* C12H4Br4Se2S4 (P-1): r2SCAN+rVV10 E_form 0.16 eV atom⁻¹
* Cr3Hf2N6Zr (#189): MS-B86bl E_form -0.58 eV atom⁻¹
* MnCu4Hg5 (P4/mmm): vdW-DF2 magnetic moment per atom 0.38 μB/atom
* Ba6Ni5O15 (#155), -1% equibiaxial strain in (10-10): PET-OMat-S (machine-learned potential) V/N 14.2 Å^3/atom
* HfOZr2 (#5), 12 GPa: DFT (PBEsol) V/N 16.0 Å^3/atom
* Pt7Si (#225): PET-OMat-S (machine-learned potential) V/N 15.3 Å^3/atom
* ordered Ba0.25Sr0.5Ca0.25Zr0.5Ti0.5O3 (#160): DFT (r2SCAN) unit cell dimension a 5.703 Å, lattice parameter c 28.31 Å, calculated density 5.140 g/cm³, mean nearest-neighbor separation 2.108 Å
* GeLa4P2Se (#2): PET-OMat-S (machine-learned potential) V/N 28.7 Å^3/atom
* BaBiNiO6 (#149), using the BaPtBiO6 cell parameters: mTASK magnetic moment per atom 0.11 μB/atom
* CuO (P63mc): DFT (r2SCAN) DOS within ~0.2 eV of E_F 1.165 states/eV per atom
* F4Gd3S2 (#139), uniaxial strain ∥ [001]: -1.5%: hybrid DFT (HSE06) V/N 16.5 Å^3/atom
* Ag3Al2La (#191): DFT (PBEsol) DOS within ~0.2 eV of E_F 0.533 states/eV per atom
* Al12NiPt (#2): hybrid DFT (HSE06) V/N 15.3 Å^3/atom
* C17H15NO4 (P1), -1% biaxial strain in the (001) plane: r2SCAN+D3(BJ) calculated band gap 2.67 eV
* Cd5S6SeZn2 (#160), uniaxial strain ∥ [0001]: -2%: Stillinger-Weber (force field) V/N 23.5 Å^3/atom
* AsMoP (#13), using the NbAsP cell parameters: hybrid DFT (HSE06) calculated band gap 0.00 eV
* FeIr6Ti (#187): SevenNet-0 (machine-learned potential) (remark: not the ground state) E_form -0.35 eV atom⁻¹
* Au2PSe (R-3m): DFT (PBEsol) V/N 18.2 Å^3/atom
* gamma-nitrogen, 4 GPa: r2SCAN+D3(BJ) V/N 14.4 Å^3/atom
* Sc2FeZn4Ge2 (I4/mmm), spins ferromagnetic: hybrid DFT (HSE06) calculated band gap 0.00 eV
* Ca2Ni4AgP3 (P-4m2): PET-OMat-S (machine-learned potential) (remark: without LO-TO splitting) highest Γ-point phonon frequency 371 1/cm
* O6PbSc2Zr (#146): GW (G0W0@r2SCAN) calculated band gap 4.38 eV
* AgCu5Ni2 (#12), +1% equibiaxial strain in (010): HISS DOS within ~0.2 eV of E_F 0.214 states/eV per atom, spin polarization ratio near the Fermi energy -9.65 %, maximum site-projected spin moment 0.958 μB
* NbO5V (#9): PET-OMAD-S (machine-learned potential) arithmetic mean of the Voigt and Reuss shear moduli 59.09 GPa, E_Hill 149.3 GPa, Voigt-Reuss-Hill Poisson ratio ν_VRH 0.264, polycrystalline P-wave velocity 6.225 km s⁻¹, speed of sound (shear waves, polycrystal) 3.527 km s⁻¹, Debye characteristic temperature from elastic data 522.2 K
* FeCo2Ga3 (P4/mmm): DFT (PBEsol) V/N 11.5 Å^3/atom
* CoPtSi4 (#123): WC DOS within ~0.2 eV of E_F 0.208 states/eV per atom
* C28H32ZnO9 (#5), using the C28H32CdO9 cell parameters: MVS calculated minimum direct band gap 3.193 eV
* YInN2 (C2/m): DFT (r2SCAN) calculated band gap 1.67 eV
* IrNi7 (#225): PBEsol+SOC magnetic moment per atom 0.48 μB/atom
* ordered Ti0.5Hf0.5N (#166), 2 GPa: DFT (r2SCAN) volumetric change -0.709 %
* NaSr2Fe2N3 (C2/c), -4.5% uniaxial strain along [100]: DFT (PBEsol) (remark: doubtful: the gap is so narrow that the bands may be inverted) electron effective mass 2.82 m_e
* Hf2Si4TaW4Zr (#38): PET-MAD-S 1.6 (machine-learned potential) arithmetic mean of the Voigt and Reuss shear moduli 112.3 GPa, E_Hill 282.8 GPa, Voigt-Reuss-Hill Poisson ratio ν_VRH 0.259, polycrystalline P-wave velocity 5.154 km s⁻¹, speed of sound (shear waves, polycrystal) 2.939 km s⁻¹, Debye characteristic temperature from elastic data 388.2 K